Compound, Space group, System, Method, Result
FeCo3Pd3, "Imm2, #44", -, PBEsol, maximum distance from Co to its first-shell neighbors 2.874 Å
CoNiAl3, Imm2, -1% biaxial strain in the (100) plane, r2SCAN, maximum distance from Co to its first-shell neighbors 2.434 Å; ε⊥ (normal to the (100) plane) 0.803 %
NbIrCo2, "Amm2, #38", uniaxially strained by -1% along [010], r2SCAN, maximum distance from Co to its first-shell neighbors 2.782 Å; mean transverse strain ε_trans 0.263 %
CoPd4In3, "P2/m, #10", +1.6% equibiaxial strain in (001), PBEsol, maximum distance from Co to its first-shell neighbors 2.878 Å; ε⊥ (normal to the (001) plane) -2.229 %